## KLi2Sb, (010) surface slab, roughly 14 angstroms thick, using the ordered phase's crystallographic axes
DFT-PBEsol results
E_vac − E_CBM: 2.01 eV

## (100)-oriented tetragonal Sr4BiTe2Br surface (space group I4/mmm), film thickness 9.9 Å
HISS+SOC results
E_vac − E_CBM: 2.09 eV

## Rb2CuCl2Br2 (space group Cmce), (001) surface, 3.6 Å film
DFT (LDA) results
E_vac − E_CBM: 5.13 eV

## (100)-oriented orthorhombic InGa2N2As surface (space group Imm2), film thickness 3.4 Å
MS-B86bl results
E_vac − E_CBM: 3.74 eV

## (100)-oriented orthorhombic ZrTi2GeO8 surface (space group Cmm2), film thickness 9.7 Å
DFT-PBEsol results
E_vac − E_CBM: 6.18 eV

## Pb4SnS3Se2 (space group Cm), (010) surface, 6.3 Å film
vdW-DF-cx results
E_vac − E_CBM: 3.83 eV

## (001)-oriented scheelite-type ScVO4 surface (space group I41/a), film thickness 13.2 Å
r2SCAN+D3(BJ) results
E_vac − E_CBM: 5.33 eV

## RbLi2YCl6 (space group R-3), (11-20) surface, 13.0 Å film
hybrid DFT (HSE06) results
E_vac − E_CBM: 2.08 eV

## (001)-oriented tetragonal LaVO4 surface (space group I41/a), film thickness 14.8 Å
DFT (r2SCAN) results
E_vac − E_CBM: 3.71 eV

## (10-10)-oriented trigonal SnHgS2 surface (space group P-3m1), film thickness 12.6 Å
HSEsol results
E_vac − E_CBM: 5.03 eV

## InNbO3, free-standing 2D crystal
DFT-PBEsol results
E_vac − E_CBM: 3.13 eV

## BiSb3SeTe5, sheet
DFT (r2SCAN) results
remark: doubtful
E_vac − E_CBM: 4.11 eV